First-principles data

terbium digermanate [P4_12_12] / DFT-r2SCAN / electron mass (in the ab plane) 0.52 m_e / electron mass (along c) 0.37 m_e
Ca3SnCl8 [R-3m] / r²SCAN+rVV10 / electron mass (in the ab plane) 1.1 m_e / electron mass (along c) 32 m_e
SrMnF4 [Cmc2_1] / r²SCAN+U / electron mass (along c) 0.60 m_e / electron mass (along b) 0.60 m_e / electron mass (along a) 0.62 m_e
K3TlF4 [I4/mmm] / DFT-r2SCAN / electron mass (in the ab plane) 0.70 m_e / electron mass (along c) 2.7 m_e
Bi4GeTe7 [P-3m1] / r²SCAN+rVV10 / electron mass (in the ab plane) 0.23 m_e / electron mass (along c) 0.93 m_e [lab value: electron mass = 0.27 m_e (conductivity mass, strongly degenerate n-type, reflectivity)]
LaTcO4Br [C2/m] / DFT-r2SCAN / electron mass (along a) 2.7 m_e / electron mass (along b) 5.0 m_e / electron mass (normal to the ab plane) 18 m_e
C10H13NO3 [P-1] / r²SCAN+rVV10 / electron mass (at 9° from the normal to the ab plane) 3.8 m_e / electron mass (at 9° from [110]) 29 m_e / electron mass (at 9° from [1−10]) 41 m_e
Ti4O3F9 [C2] / r²SCAN+U / electron mass (along b) 2.2 m_e / electron mass (at 11° from [101]) 2.3 m_e / electron mass (at 13° from [10−1]) 3.0 m_e
KCoScBr6 [C2] / r²SCAN+U+rVV10 / electron mass (along b) 27 m_e
HfTiSnO6 [P4_2nm] / DFT-r2SCAN / electron mass (in the ab plane) 2.4 m_e / electron mass (along c) 0.73 m_e
Rb2HfTeS2 [Cmcm] / r²SCAN+rVV10 / electron mass (along c) 0.27 m_e / electron mass (along a) 2.0 m_e / electron mass (along b) 8.2 m_e
Ca2InF7 [P21/c] / DFT-r2SCAN / electron mass (at 6° from a) 0.60 m_e / electron mass (along b) 0.61 m_e / electron mass (at 6° from the normal to the ab plane) 0.69 m_e
CaSb2S4 [C2] / r²SCAN+rVV10 / electron mass (along b) 0.40 m_e / electron mass (at 5° from a) 1.1 m_e / electron mass (at 5° from the normal to the ab plane) 2.1 m_e
Na3Mg2US6 [C2/m] / DFT-r2SCAN / electron mass (along b) 4.9 m_e / electron mass (along a) 5.5 m_e
RbKCuAs [P21/m] / r²SCAN+rVV10 / electron mass (along b) 0.22 m_e / electron mass (along a) 0.70 m_e / electron mass (normal to the ab plane) 0.88 m_e
Y2CS [P6_3/mmc] / DFT-r2SCAN / electron mass (in the ab plane) 0.22 m_e / electron mass (along c) 0.64 m_e
Rb2TlAs [P2_1/m] / r²SCAN+rVV10 / electron mass (at 14° from a) 0.35 m_e / electron mass (along b) 0.47 m_e / electron mass (at 14° from the normal to the ab plane) 0.87 m_e
Rb2HgTiS4 [Fddd] / r²SCAN+rVV10 / electron mass (along c) 5.0 m_e / electron mass (along a) 5.3 m_e / electron mass (along b) 6.3 m_e
Li3Y3NpTe8 [R-3m] / r²SCAN+rVV10 / electron mass (in the ab plane) 3.1 m_e / electron mass (along c) 26 m_e
C11H14N2O6S [P2_1] / r²SCAN+rVV10 / electron mass (along b) 2.1 m_e / electron mass (at 9° from a) 2.4 m_e / electron mass (at 9° from the normal to the ab plane) 9.7 m_e
AgZnVO4 [I-4] / DFT-r2SCAN / electron mass (in the ab plane) 2.1 m_e / electron mass (along c) 1.1 m_e
CsBe2InF8 [C2/m] / DFT-r2SCAN / electron mass (along b) 0.77 m_e / electron mass (along a) 0.86 m_e / electron mass (normal to the ab plane) 1.4 m_e
C6H10CuN8O6 [P-1] / r²SCAN+rVV10 / electron mass (at 17° from b) 22 m_e / electron mass (at 13° from the normal to the ab plane) 39 m_e / electron mass (at 15° from the normal to the bc plane) 45 m_e
SrLaCu2AmO6 [I4mm] / DFT-r2SCAN / electron mass (in the ab plane) 1.3 m_e
NaV6O11 [Cmc2_1] / r²SCAN+U / electron mass (along a) 7.1 m_e / electron mass (along c) 7.2 m_e / electron mass (along b) 37 m_e
C28H28Cu2I2N6S2 [P-1] / r²SCAN+rVV10 / electron mass (at 16° from c) 20 m_e
PaO2I [Cmcm] / r²SCAN+rVV10 / electron mass (along c) 8.7 m_e / electron mass (along a) 13 m_e
RbMnIO6 [P312] / DFT-r2SCAN / electron mass (in the ab plane) 1.8 m_e / electron mass (along c) 23 m_e
MnAsO2At [P2_1/m] / DFT-r2SCAN / electron mass (at 4° from c) 2.8 m_e / electron mass (along b) 3.3 m_e / electron mass (at 4° from the normal to the bc plane) 17 m_e
C4H4N2O2 [Pbca] / r²SCAN+rVV10 / electron mass (along c) 2.0 m_e / electron mass (along b) 2.2 m_e / electron mass (along a) 3.6 m_e
Na3Pr2SmSe6 [C2/m] / r²SCAN+rVV10 / electron mass (along b) 0.44 m_e / electron mass (along a) 0.45 m_e / electron mass (normal to the ab plane) 0.61 m_e
CaZrO3 [P4mm] / DFT-r2SCAN / electron mass (in the ab plane) 0.50 m_e / electron mass (along c) 4.0 m_e